## Bi3TeBr7 in No. 143
HSE06+D3 results
calculated smallest direct band-gap energy Eg,dir: 2.09 eV
density ρ: 5.82 g/cc
E_hull (compound itself excluded from the hull): 8 meV per atom

## HfZr2N3 in No. 164
DFT (PBEsol) results
logarithmic average phonon frequency ω_log: 30.4 meV
clean-limit London penetration depth: 30 nm
clean-limit coherence length: 108 nm
relative spread of the superconducting gap Δk across the Fermi surface: 42 %
λep⟨(ħω)²⟩: 1111 meV²

## hexagonal InGaO3 in P63/mmc
HSE06 hybrid DFT results
calculated smallest direct band-gap energy Eg,dir: 3.58 eV
experiment: InGaO3 (β-Ga2O3 type, C2/m): band gap = 3.3 eV (approximate)

## BaMgHF3 in Cmc21
r2SCAN+rVV10 results
remark: without LO-TO splitting
highest Γ-point phonon frequency: 1261 cm⁻¹

## K2C2O4 (potassium oxalate) in No. 65
r2SCAN meta-GGA results
total magnetic moment per atom: 0.0 μ_B/atom

## K3TlF4 in No. 139
HSE06 hybrid DFT results
volume per atom: 20 A^3/atom

## CsCuS4 in No. 15
r2SCAN meta-GGA results
calculated energy band gap: 1.4 eV

## Zr2CuSb3 in No. 115
a learned potential, quasi-harmonic to first order, on a structure that the potential relaxed and DFT didn't results
average linear thermal expansion coefficient at room temperature (machine-learning potential): 10.8 ppm/K
mean linear thermal expansion coefficient from 300 to 1000 K predicted by a machine-learning potential: 11.1 ppm/K
Grüneisen γ (300 K, ML potential): 1.81
thermal pressure coefficient at room temperature from a machine-learning potential: 3.32 MPa/K
αa(300 K) from a machine-learned interatomic potential: 13.2 ppm/K
b-axis CTE at room temperature (ML potential): 13.2 ppm/K